| formula | system | functional | remark | log₁₀ of the reaction probability per gas-surface collision at 300 °C, without blocking by the layer |
|---|---|---|---|---|
| splitting of adsorbed MoO2Cl2 into adsorbed MoO2Cl and one Cl adatom on the Si-terminated (112) face of tetragonal MoSi2 precovered with chlorine at an areal density of 8.1 atoms/nm² | slab cell with a surface area of 1.24 nm² | harmonic transition-state theory on r²SCAN+rVV10//rev-vdW-DF2 | the same calculation in rev-vdW-DF2 missed its lab check on clean surfaces' barriers; the layer has a lower arrangement that the search missed; the surface itself rearranges; the layer rearranges into a higher form than its reference, and a lower one may exist; may include a further rebuilding of the surface; no saddle was found on the path; may be too fast, as any rise to the separated fragments isn't counted | -0.1 |